Simulation summary

With HSE06 ΔSCF on r²SCAN+rVV10 geometries, we obtain for a C atom (bonded to 3 H and Al; C-Al 1.97 Å) of intact adsorbed AlMe2Cl on hydroxylated (-111) face of monoclinic-phase ZrO₂ bearing 4.5 bridging OH groups per square nanometer (coverage 0.75 per nm²) (remark: not checked against measurements; partly dissociated, with a bond stretched by over 18%; a bond of the surface opens) a chemical shift of the carbon 1s binding energy relative to carbon bound to 3 H and Al in vapour-phase dimethylaluminium chloride of -2.10 eV. With r²SCAN ΔSCF on r²SCAN+rVV10 geometries, we obtain for a C atom (bonded to 3 H and N; one of 2 alike) of intact adsorbed HNMe2 on (0001)-oriented wurtzite-phase ZnO, surface-hydroxylated to 5.6 bridging OH groups/nm² (coverage 0.92 per nm²) (remark: not checked against measurements; the slab has an unscreened polarization field; a bond of the surface opens) a C 1s BE shift from C bonded to 3 H and N in gas-phase Me2NH of -1.63 eV, an initial-state part of the C 1s shift (relative to C bonded to 3 H and N in gaseous HNMe2) of 0.00 eV and a final-state (screening) part of the C 1s shift (relative to C bonded to 3 H and N in gaseous HNMe2) of -1.63 eV. Calculations on a C atom (in C9H23HfN2O; bonded to 3 H and N; 3.9 Å above the adsorbate-free surface's top heavy atom) of the adsorbed product of the step O-Hf(NEtMe)3* + iPrOH → O-Hf(NEtMe)2(OiPr)* + HNEtMe (earlier: Hf(NEtMe)4 binds at O-H and loses NEtMe as HNEtMe) on OH-terminated α-cristobalite SiO₂(101) bearing 4.9 single Si–OH groups per square nanometer (coverage 0.61 per nm²) with HSE06 ΔSCF on r²SCAN+rVV10 geometries (remark: not checked against measurements; the product may have lower forms) yield a C 1s core-level shift (CLS) vs. C bonded to 3 H and N in gas-phase TEMAH, averaged over 4 such atoms of -0.18 eV. With r²SCAN ΔSCF on r²SCAN+rVV10 geometries, we obtain for a C atom (in C2H6N; bonded to 3 H and N; one of 2 alike) of the adsorbed product of the step Hf(NMe2)4 → Hf(NMe2)3* + NMe2* on W(110) (clean surface) (coverage 0.88 per nm²) (remark: not checked against measurements; the product may have lower forms) a core-level C 1s binding-energy shift (relative to C bonded to 3 H and N in gaseous Hf(NMe2)4, a mean over 8 such atoms, after adding the adsorbate-free surface's work function) of -0.64 eV, an initial-state part of the C 1s shift (relative to C bonded to 3 H and N in gaseous Hf(NMe2)4, a mean over 8 such atoms, after adding the adsorbate-free surface's work function) of 1.83 eV and a final-state (screening) part of the C 1s shift (relative to C bonded to 3 H and N in gaseous Hf(NMe2)4, a mean over 8 such atoms, after adding the adsorbate-free surface's work function) of -2.47 eV. Calculations on a C atom (in C6H18HfN3; bonded to 3 H and N; one of 6 alike) of the adsorbed product of the step Hf(NMe2)4 → Hf(NMe2)3* + NMe2* on hexagonal La₂O₃ with a bare (0001) surface (coverage 0.83 per nm²) with HSE06 ΔSCF on r²SCAN+rVV10 geometries (remark: not checked against measurements; the product may have lower forms; a little less sure, as it converged slowly) yield a C 1s core-level shift (CLS) vs. C bonded to 3 H and N in gas-phase TDMAH, averaged over 8 such atoms of -1.30 eV. With PBEsol ΔSCF on r²SCAN+rVV10 geometries, we obtain for a C atom (in C6H18HfN3; bonded to 3 H and N; one of 2 alike) of the adsorbed product of the step N-Hf(NEtMe)3* + NH3 → N-Hf(NH2)(NEtMe)2* + HNEtMe (earlier: Hf(NEtMe)4 binds at N-H and loses NEtMe as HNEtMe) on Si₃N₄(0001) (β phase, NH₂: 6.0 nm⁻², NH: 6.0 nm⁻²) (coverage 0.67 per nm²) (remark: not checked against measurements; the product may have lower forms) a C 1s core-level shift (CLS) vs. C bonded to 3 H and N in gas-phase TEMAH, averaged over 4 such atoms of -1.56 eV. Calculations on a C atom (in C2H5Zn; bonded to 2 H, C and Zn) of reacted ZnEt2 (split into C2H5Zn (on Ge) and C2H5 (on Si)) on Si₀.₅Ge₀.₅(100)-p(2×2) (clean, asymmetric-dimer model) (coverage 0.82 per nm²) with PBEsol ΔSCF on r²SCAN+rVV10 geometries (remark: not checked against measurements; one random arrangement of the alloy; other products may be lower) yield a ΔEB(C 1s) vs. C bonded to 2 H, C and Zn in the free ZnEt2 molecule of -0.74 eV. Calculations on a C atom (in C6H14N; bonded to H, N and 2 C; one of 2 alike) of the adsorbed product of the step SiH3(NiPr2) → SiH3* + NiPr2* on clean AlN(10-10) surface (coverage 1.08 per nm²) with PBEsol ΔSCF on r²SCAN+rVV10 geometries (remark: not checked against measurements; the product may have lower forms) yield a core-level C 1s binding-energy shift (relative to C bonded to H, N and 2 C in gaseous SiH3(NiPr2)) of -0.72 eV. Calculations on a C atom (in C4F5; bonded to 2 F and C; C-F 1.30 to 1.31 Å, C-C 1.34 Å) of reacted hexafluorobutadiene (split into C4F5 (on Si) and F (on Si)) on Si(100)-(2×1), with one F on each dimer atom (coverage 0.85 per nm²) with HSE06 ΔSCF on r²SCAN+rVV10 geometries (remark: not checked against measurements; other products may be lower; less sure, as electrons probably drifted into a level that the hole pulls down) yield a C 1s BE shift (reference: C attached to C and 2 F in C₄F₆ vapor) of -0.84 eV. Calculations on a C atom (in C5H12AlO; bonded to 2 H and Al, and to 3 Ta of the surface) of reacted AlMe2(OiPr) (split into C5H12AlO (on Ta) and H (on Ta)) on Ta(110) (clean surface) (coverage 0.81 per nm²) with PBEsol ΔSCF on r²SCAN+rVV10 geometries (remark: not checked against measurements; other products may be lower) yield a ΔBE (C 1s, adsorbate-free surface WF added) vs. C bonded to 3 H and Al in the gas-phase DMAI monomer, AlMe2(OiPr) of -1.24 eV. Calculations on a C atom (in C5H9N2, which has no bond to the surface; bonded to H and 2 N) of reacted 1,3-dimethylimidazol-2-ylidene (turned into C5H9N2 (with H from the slab, with no bond to the surface)) on hydroxylated anatase TiO2(001), with 4.7 terminal OH per nm² (coverage 0.78 per nm²) with r²SCAN ΔSCF on r²SCAN+rVV10 geometries (remark: not checked against measurements; the real surface's full reconstruction is left out; other products may be lower) yield a core-level C 1s binding-energy shift relative to C bonded to 2 N in gaseous IMe of 3.39 eV, an initial-state part of the C 1s shift (relative to C bonded to 2 N in gaseous IMe) of 4.31 eV and a final-state (screening) part of the C 1s shift (relative to C bonded to 2 N in gaseous IMe) of -0.92 eV. With r²SCAN ΔSCF on r²SCAN+rVV10 geometries, we obtain for a C atom (in C4H10Ga; bonded to 3 H and C; 1.4 Å above the adsorbate-free surface's top heavy atom) of the adsorbed product of the step O-H* + GaEt3 → O-GaEt2* + C2H6 on hydroxylated monoclinic HfO₂(-111) surface (2.3 terminal OH/nm², 2.3 bridging OH/nm²) (coverage 0.76 per nm²) (remark: not checked against measurements; the product may have lower forms) a C 1s chemical shift ΔEb against C with 3 H and one C as neighbours in triethylgallium vapour of -0.55 eV, an initial-state part of the C 1s shift (relative to C bonded to 3 H and C in gaseous GaEt3) of 0.65 eV and a final-state (screening) part of the C 1s shift relative to C bonded to 3 H and C in gaseous GaEt3 of -1.20 eV.